Formula	Space group	Case	Method	Remark	Result
tetragonal AlGa3Sb4	P-4m2, tetragonal	Ga_i^× center, 32-atom host supercell	DFT-r2SCAN	-	displacement d_max of the most displaced host atom 0.110 Å
monoclinic Nb5Ta3N12	Pm, monoclinic	-	DFT-HSE06	doubtful: it includes the strain energy of another functional's geometry	mixing enthalpy with respect to Pnma Ta2N3 and Pnma Nb2N3 -5.061 meV per atom
KLiZnO2	C2/m	(100) surface, 9.3 Å film	PBEsol+U	doubtful: it includes the strain energy of another functional's geometry	γ_surf 0.63 J/m^2
triclinic V3Ti4C2N5	P-1, triclinic	Va_V^× center (next to 2 C and 4 N), relative to the pure elements, supercell of 28 atoms	DFT-r2SCAN	-	formation energy E_f 2.69 eV
anatase (TiO2)	-	Hf_Ti center, -1% (001) epitaxial strain, dopant fraction 1/10	PET-MAD-S 1.6 (machine-learned potential)	-	substitutional energy -0.89 eV
hexagonal GaInSTe	P-6m2, hexagonal	Te_S^× center, relative to the pure elements, supercell of 32 atoms	r2SCAN+D3(BJ)	-	formation energy E_f 0.37 eV
monoclinic Mo8WNb2	C2/m, monoclinic	(001) surface plane, t_film = 20.4 Å	DFT-PBEsol	-	calculated electronic band gap 0.00 eV
V2WMoS8	P-6m2	neutral Li interstitial, 36-atom cell, from the pure elements	SevenNet-0 (machine-learned potential)	doubtful: it includes the strain energy of another functional's geometry	formation energy E_f -1.74 eV